First-principles data

DFT (r2SCAN) gives Gd on In's site in InAlP2 (P-4m2) a d<sub>NN</sub>(Gd–P) at q = 0 of 2.69 Å and a magnitude of the Gd displacement from its lattice site for defect charge 0 of 0.03 Å.
r²SCAN+rVV10//rev-vdW-DF2 gives adsorbed Al(C<sub>2</sub>H<sub>5</sub>)<sub>3</sub> on CoAl(110) (mixed Al/Co termination, Al precoverage 14.3 nm⁻²) (periodic surface cell of 0.91 square nanometres) (remark: the same calculation in rev-vdW-DF2 missed its lab check on clean surfaces; an adsorbed state may be short-lived; it may split as it lands; the slab's lower magnetic state isn't used) a surface binding energy of the adsorbate, E<sub>b</sub> (negative if bound) of -1.78 eV and a change in adsorption energy relative to the clean surface (positive = weaker binding) of 0.11 eV.
r²SCAN+rVV10 on r²SCAN geometries predicts that an added Co atom in a-Al<sub>3</sub>O<sub>3</sub>N (charge -1, Fermi level at the gap centre, ⟨lowest-energy site⟩ averaged over the simulation cells) (remark: not checked against measurements; a learned potential made the glass) has a solution energy relative to bulk Co of 4.28 eV and a solution energy relative to an isolated Co atom of -0.62 eV.
PBEsol ΔSCF on r²SCAN+rVV10 geometries gives a surface Zn atom (bonded to 3 F and O, and to O of the adsorbate; 1.2 Å below the adsorbate-free surface's top heavy atom) beside intact adsorbed HCOOH on fluorinated wurtzite ZnO(10-10) with 11.9 F per nm² (adsorbed at an areal density of 0.75/nm²) (remark: its lab check passed, but had no case like this; the surface is metastable, as it has a lower form; at best metastable, as a reacted form is lower) a ΔBE(Zn 2p3/2) vs. the substrate peak of 0.37 eV.
ωB97X-D3(BJ) predicts that the reactant complex (RC) for the ligand-exchange reaction WH<sub>3</sub>Cl<sub>2</sub> + BH<sub>3</sub> → WH<sub>4</sub>Cl + BH<sub>2</sub>Cl in the gas phase (multiplicity: doublet) (remark: a structure keeps a stray imaginary mode) has a ΔS with respect to the free reactants at 298 K and 1 bar of -147.5 J/(mol K), an internuclear distance R(W–B) of the additional bond between the two reactant fragments of 2.19 Å, a Mayer bond order for the additional inter-reactant W-B bond of 0.60, an internuclear distance R(H–B) of the additional bond between the two reactant fragments of 1.29 Å, a Mayer bond order for the additional inter-reactant H-B bond of 0.58 and a sum of Hirshfeld atomic charges Σq over the fragment from reactant 1 of 0.07 e.
TASK predicts that a near-interfacial C_i defect in the SiO<sub>2</sub>-on-4H-SiC(1-100) structure (1.0 Å into the amorphous SiO2 from interface 2, bonded to 1 C + 1 O at charge +2, bonded to 1 C + 1 O + 1 Si at charge -2) (remark: one site in one model; one charge is only metastable; includes a wider rearrangement of the stack; the defect moves or rebonds away from this site; not converged with the cell's size; the same calculation in HSE06 missed its lab check) has an ε(+1/0) − E<sub>VBM</sub>, 4H-SiC of -0.16 eV and an ε(0/-1) − E<sub>VBM</sub>, 4H-SiC of 3.79 eV.
HSE06 on r²SCAN+rVV10 geometries gives layered hexagonal (held flat) GaN with Li on 12.5% of the cation sites and Hf on 25% of the cation sites (stress-free, one quasi-random Ga30Hf12Li6N48 cell) (remark: not checked against measurements) a valence-band-edge shift from the wurtzite phase, referenced to the anions of 0.22 eV and a CBM offset from the wurtzite phase with alignment at the anions of 0.01 eV.
r²SCAN+rVV10 gives the band of the rock of CH3 bonded to Si (the highest in wavenumber of 3 such; 3 modes per cell) at the reacting site after the step O-H* + SiMe3(NMe2) → O-SiMe3* + HNMe2 on (0001)-oriented β-Si<sub>3</sub>N<sub>4</sub> with 6.0 OH and 6.0 NH surface species per nm² (slab model with a cell area of 1.5 nm²) (remark: not checked against measurements; the product may have lower forms) an out-of-plane IR intensity per cell of 59 km/mol.
r²SCAN on HSE06 geometries predicts that a S–B defect pair (S<sub>N</sub>–B<sub>Al</sub>) in AlN (charge 0, spin 1/2, about Cs symmetry, nucleus: Al with 4 N at 1.88 to 1.92 Å, 2.49 Å from the atom with the most spin, mean of 2 alike) (remark: this charge is never the stable one) has a ²⁷Al quadrupolar coupling constant of -1.83 MHz and a net unpaired spin inside the atomic Voronoi polyhedron of 0.060 electrons.
PBEsol on HSE06 geometries predicts that Ge on Zr's site next to Hf on Zr's site in monoclinic ZrO2 (P21/c) (charge +1, spin 1/2, about C1 symmetry, nucleus: O with 1 Hf at 2.13 Å and 2 Zr at 2.21 to 2.22 Å, with the most spin) has a ¹⁷O hyperfine coupling (A<sub>xx</sub> + A<sub>yy</sub> + A<sub>zz</sub>)/3 of -24.6 MHz, an anisotropic part b of the ¹⁷O hyperfine interaction (A∥ = a<sub>iso</sub> + 2b) of -84.3 MHz, a ¹⁷O quadrupole coupling constant of -7.91 MHz and a net unpaired spin inside the atomic Voronoi polyhedron of 0.550 electrons.
DFT (r2SCAN) gives a Zn atom (with a share of the trapped electrons; neighbours O at 1.99, 2.10 and 2.35 Å; nearest metal Ga at 2.37 Å; 3.24 Å from the defect) at an O vacancy holding one H (charge -1; as H on metal; the missing O was bonded to 2 Ga and 2 Zn; nearest metals Ga at 1.6 Å, Ga at 2.1 Å, Zn at 2.4 Å, Zn at 3.3 Å and Zn at 3.4 Å) in amorphous GaZnO_x (Ga/Zn = 2/1) (remark: such values missed their lab check; a learned potential made the glass; metals trap two of the electrons; includes a lasting rearrangement of the glass) a ⁶⁷Zn C_Q of -30.5 MHz and a quadrupole asymmetry parameter η of 0.79.
optB88-vdW on rev-vdW-DF2 geometries predicts that an ordered monolayer of the thiol C18H38S (R-SH → RS* + ½ H2, R = octadecyl) on pristine ZrN(100) (Γ = 4.77 molecules nm⁻², 1/cell) (remark: not checked against measurements) has a SAM formation energy per molecule vs the unfunctionalized surface and gas-phase precursor (negative if exothermic) of -3.98 eV.
r²SCAN molecular dynamics gives one impact of a neutral 5 eV Cl atom on surface-fluorinated monoclinic HfO<sub>2</sub>(-111) (F areal density 18.3 nm⁻²) (normal incidence, aimed 0.1 Å from the highest Hf atom, on a line passing 0.54 Å from an F 1.8 Å above the top and 0.10 Å from an Hf at the top, slab at 0 K) (remark: not checked against measurements; one trajectory, not a mean) an exit angle of the scattered Cl from the surface normal of 80 deg and an angle through which the reflected Cl projectile is deflected from its original direction of 100 deg.
r²SCAN+rVV10 gives the reaction O-SiH2(OH)* + H2O → O-SiH(OH)2* + H2 (co-reactant's ligand exchange; following O-H* + SiH2(NEt2)2 → O-SiH2(NEt2)* + HNEt2 and then O-SiH2(NEt2)* + H2O → O-SiH2(OH)* + HNEt2; the grafted Si is bonded to one O of the surface) on α-cristobalite SiO2(101) with 4.9 single silanols per nm² (1.63 nm² cell) (remark: this method missed its lab check on barriers; a higher saddle may lie on the way) an activation energy from the adsorbed state of 1.39 eV, a TS energy relative to isolated reactants of 0.62 eV and a back-reaction barrier from the surface-bound products of 1.96 eV.
DFT (r2SCAN) predicts that an O atom (bonded to 3 Ga; 2.84 Å from the defect) at interstitial H (charge -1; as H on metal; nearest metals Ga at 1.6 Å, Zn at 2.2 Å, Zn at 2.8 Å, Ga at 2.9 Å and Ga at 3.0 Å) in amorphous GaZnO_x (Ga/Zn = 5/1) (remark: such values missed their lab check; a learned potential made the glass; usually not the lowest form at this charge) has a ¹⁷O quadrupolar coupling constant C_Q of 6.04 MHz and a quadrupole asymmetry parameter η of 0.10.
r²SCAN+rVV10//rev-vdW-DF2 predicts that AlH2(EtCp) adsorbed on Al/Ru-terminated RuAl(110) (remark: the same calculation in rev-vdW-DF2 missed its lab check on binding energies; an adsorbate's ring lies on the surface, and has nearly left its metal; the slab's lower magnetic state isn't used) has a harmonic-oscillator adsorption free energy at 10 Pa, 200 °C of -3.46 eV, a harmonic-oscillator adsorption free energy at 10 Pa, 300 °C of -3.14 eV and a harmonic-oscillator adsorption free energy at 10 Pa, 400 °C of -2.83 eV.
r²SCAN with semicore states gives a Zn atom (bonded to 4 O at 1.92 to 2.05 Å) in amorphous indium gallium zinc oxide with an atomic ratio of In:Ga:Zn = 1:1:2 (non-defective cell, melt-quench realization 8) (remark: such values missed their lab check; a learned potential made the glass) a ⁶⁷Zn C_Q of -24.8 MHz.
harmonic transition-state theory on r²SCAN+rVV10//rev-vdW-DF2 predicts that Si<sub>3</sub>H<sub>8</sub>* dissociation to SiH<sub>3</sub>SiHSiH<sub>3</sub>* and H* on N(CH<sub>3</sub>)<sub>2</sub>-precovered (3.7 nm⁻²), Si-terminated C54-TiSi<sub>2</sub>(111) (periodic surface cell of 1.36 square nanometres) (remark: the same calculation in rev-vdW-DF2 missed its lab check on clean surfaces' barriers; the surface itself rearranges; the layer rearranges into a higher form than its reference, and a lower one may exist) has a log10(k<sub>rev</sub>/s⁻¹) at 300 °C, per site at unit coverages of 8.0.
HSE06 on r²SCAN geometries predicts that a Ga atom (bonded to 4 O; to 5 O without the defect; 2.24 Å from the defect) at an O vacancy holding one H (charge -1; as H on metal; the missing O was bonded to 1 In and 2 Ga; nearest metals Ga at 1.6 Å, In at 1.7 Å, Ga at 2.2 Å, Ga at 3.3 Å and In at 3.4 Å) in amorphous InGaO_x (In/Ga = 1/5) (remark: such values missed their lab check; a learned potential made the glass; metals trap two of the electrons, and in HSE06 such forms are almost never as stable as charge +1; includes a lasting rearrangement of the glass) has a ⁷¹Ga quadrupole coupling C_Q (eQV_zz/h) of 25.8 MHz.
r²SCAN+rVV10//rev-vdW-DF2 predicts that CH<sub>3</sub>CH<sub>2</sub>OH* → CH<sub>3</sub>CH<sub>2</sub>O* + H* on Cp-precovered Rh(111) (1.9 Cp/nm²) (periodic surface cell of 1.57 square nanometres) (remark: the same calculation in rev-vdW-DF2 missed its lab check on clean surfaces' barriers; the slab's lower magnetic state isn't used; it binds differently on the clean surface; the clean surface's cell may differ in width) has a ΔE<sub>TS</sub> relative to the clean surface (gas-phase reference for both) of -0.04 eV.
RPBE//rev-vdW-DF2 gives Co(CH<sub>2</sub>CCH<sub>2</sub>)(CO)(a) → Co(CO)(a) + CH<sub>2</sub>CCH<sub>2</sub>(a) on the cobalt (0001) surface (remark: this method puts whole depositions too far uphill; a ligand is bound by another atom than usual; the program warned about an electronic state) a reaction energy E<sub>rxn</sub>, non-interacting separate adsorbates of 0.51 eV.
r²SCAN on r²SCAN+rVV10 geometries predicts that an O atom (in OH; bonded to H, and to Si of the surface) of reacted H2O (split into OH (on Si) and H (on C)) on unterminated 4H-SiC(11-20) surface (adsorbed at an areal density of 0.93/nm²) (remark: other products may be lower) has a Bader charge on O in the ground state of -1.50 e, an atoms-in-molecules (AIM) charge on O with the core vacancy present and its charge counted of -0.94 e and an adsorbate Bader electron gain in the core-hole state (overstates charge transfer) of 0.26.
DFT (r2SCAN) predicts that a Ca atom occupying an In lattice site (Ca<sub>In</sub>) in InAl<sub>3</sub>As<sub>4</sub> (P-43m) (atomically ordered alloy) has a Bader charge of the Ca atom in charge state -1 of 1.41 e.
r²SCAN + transition-state theory gives an interstitial N2 molecule in amorphous In-Ga-Zn oxide (In:Ga:Zn = 5:1:3) (mean over sites beside voids) (remark: a learned potential made the glass; not checked against measurements; a lower hop is often missed; one hop doesn't show how mobile it is) a log10 of the lowest-barrier hop's rate per second, charge 0, N<sub>2</sub> moving to another site, at 100 °C of -6.7, a log10 of the lowest-barrier hop's rate per second, charge 0, N<sub>2</sub> moving to another site, at 250 °C of -1.3 and a log10 of the lowest-barrier hop's rate per second, charge 0, N<sub>2</sub> moving to another site, at 400 °C of 1.7.